We ran SevenNet-0 (machine-learned potential) on A-type yttrium(III) oxide and found that its lowest ω_opt(Γ) (< 0 if imaginary) is 124.4 cm^-1.
We ran HSE12s on NiCoB2 (space group Amm2) (at 12 GPa) and found that its density of states within about 0.2 eV of the Fermi energy is 0.292 states/eV per atom and its Fermi-surface average of v_F is 5.676 10⁵ m/s.
We ran DFT-r2SCAN on Ga2ZnSiAs4 (space group I-42m) and found that its lowest ω_opt(Γ) (< 0 if imaginary) is 82.00 cm^-1.
When GaIn4PAs4 (space group R3m) (+4.5% biaxial strain in the (0001) plane) is calculated with HISS, the calculated direct band gap is 0.518 eV, the E(ε) − E(0) is 45.51 meV atom⁻¹ and the ⟨σ_∥⟩ (tension positive) is 5.718 GPa.